{"compound": "KMo2O4", "space_group": "C2/c, #15", "method": "r2SCAN", "formation energy [eV/atom]": -2.1}
{"compound": "Pd3Ti2Ta2O12", "space_group": "C2/m", "system": "(20-1) surface", "method": "r²SCAN+U", "surface energy [J/m2]": 1.0}
{"compound": "trirhenium nonabromide (10-1) surface", "space_group": "P21/m, #11", "system": "slab: large", "method": "the study of adsorption in HSE06+D4 (starting from r²SCAN+rVV10's structures)", "adsorption energy of CO by HSE06+D4 [eV]": -0.38}
{"compound": "NdCo3Si2 (11-21) surface", "space_group": "P6/mmm, #191", "system": "no spin", "method": "r2SCAN", "surface energy [J/m2]": 1.9}
{"compound": "ScZrInB3", "space_group": "P-3m1, #164", "method": "r2SCAN", "formation energy [eV/atom]": -0.8}
{"compound": "NaCe2Y5Th2N10", "space_group": "P3m1, #156", "system": "compare: mixture", "method": "PBEsol against the same mixture relaxed again", "energy in PBEsol above the mixture of its competing phases [meV per atom]": 63}
{"compound": "ZrSnO3", "space_group": "P21/c", "system": "N on O's site", "method": "r²SCAN+rVV10, against HSE06's band edges", "defect's acceptor level, above the valence-band top [eV]": 0.69, "depth of N's deepest level [eV]": 0.69}
{"compound": "ThCu4Au (111) surface", "space_group": "F-43m, #216", "method": "r2SCAN", "adsorption energy of whole CH4 in r2SCAN [eV]": -0.14}
{"compound": "Li3Mg2Al7Sb4Te8", "space_group": "P1", "method": "derived from HSE06, and from the study of doping limits (r²SCAN+rVV10, against HSE06's band edges)", "span between the two doping limits [eV]": 0.46}
{"compound": "NaZrTi4NbSi10As2", "space_group": "Amm2, #38", "system": "He_i", "method": "PBEsol", "remark": "with one Na atom pushed out of its site", "binding energy of one added He atom [eV]": -0.44, "volume that one added He atom takes up [Å³]": 4.2}
{"compound": "beta-stannous selenide", "space_group": "Cmcm, #63", "method": "r²SCAN+rVV10", "formation energy [eV/atom]": -0.5, "lab value": "formation enthalpy -94.5 kJ/mol (β, 298 K)"}
{"compound": "Cs2Ba2SrO4", "space_group": "R3m", "method": "r²SCAN+rVV10", "formation energy [eV/atom]": -2.3}